Task: estimate the HSE06 result for Rb₂ScInIBr₅ (P1) (remark: doubtful: it includes the strain energy of another functional's geometry).
Answer: Rb₂ScInI₆–Rb₂ScInBr₆ mixing energy (R-3 endmembers as reference) -2.927 meV per atom